First-principles data

According to GGA-PBEsol, Li₂NaAuO in P4/mmm, tetragonal has an elastic stiffness constant C13 of 19.43 GPa, an elastic stiffness constant C33 of 82.96 GPa, an elastic stiffness constant C44 of 22.97 GPa, a Poisson's ratio (Voigt–Reuss–Hill average) of 0.259, a polycrystalline longitudinal sound velocity of 3.776 km s⁻¹ and an isotropic aggregate VS of 2.153 km s⁻¹.